| Compound | Space group | Method | Result |
|---|---|---|---|
| tetragonal Ba2Al4GeSi3 | P4mm | DFT (r2SCAN) | theoretical density 3.85 g/cc; energy relative to the most stable decomposition products 12 meV per atom; cohesive energy (E_coh) 4.02 eV/atom; density of states at the Fermi level 0.20 per eV per atom |
| monoclinic Ca2LuF7 | C2/c | DFT (r2SCAN) | theoretical density 5.18 g/cc; energy relative to the most stable decomposition products 56 meV per atom; cohesive energy (E_coh) 5.71 eV/atom |
| EuSiO3 | P212121 | DFT (PBE) | theoretical density 5.14 g/cc; energy relative to the most stable decomposition products 43 meV per atom; cohesive energy (E_coh) 6.06 eV/atom |
| orthorhombic La2NiO3(OH)F | Ama2 | r2SCAN+U | theoretical density 6.40 g/cc; energy relative to the most stable decomposition products 101 meV per atom |